DFT results

With r2SCAN+D4, we obtain for BiSb3O4(AsO4)4 (P1) a G-modulus of 42 GPa and a tensile modulus of 103 GPa.

Calculations on Sr3SnNb8O24 (strontium tin niobium oxide) (P-1) with DFT-r2SCAN yield a G-modulus of 58 GPa and a tensile modulus of 147 GPa.

Calculations on CaV3Sb4 (calcium vanadium antimonide) (Fmmm) with DFT-r2SCAN yield a G-modulus of 46 GPa and a tensile modulus of 108 GPa.

With r2SCAN+U, we obtain for K2VO(P2O7) (P4bm) a G-modulus of 33 GPa and a tensile modulus of 83 GPa.

Calculations on LiIn4Al3As6Te2 (P-4m2) with r2SCAN+rVV10 yield a G-modulus of 24 GPa and a tensile modulus of 63 GPa.

With DFT-r2SCAN, we obtain for HfTiFe2 intermetallic (P4/mmm) a G-modulus of 109 GPa and a tensile modulus of 275 GPa.

With DFT-r2SCAN, we obtain for Ni6GaGe2Sb (P3m1) a G-modulus of 63 GPa and a tensile modulus of 169 GPa.

Calculations on InNb2S4 (indium niobium sulfide) (R-3m) with r2SCAN+rVV10 yield a G-modulus of 34 GPa and a tensile modulus of 85 GPa.